First-principles data

the reaction Ta(CH3)3Cl2* → Ta(CH3)3Cl* + Cl* on Al-terminated Al3Ta(110) precovered with 17.9 Ta per nm², 1.4 nm² cell by r2SCAN+rVV10//rev-vdW-DF2 (remark: the same calculation in rev-vdW-DF2 missed its lab check on clean surfaces' barriers) → apparent activation barrier, referenced to the gas-phase reactant -6.05 eV
HfO2 in Pca21, C on O's site next to Ta on Hf's site, charge -3, at a 4-fold site of O, C1 symmetry by RPBE at r2SCAN's lattice → length of the defect's C-Ta bond 1.978 Å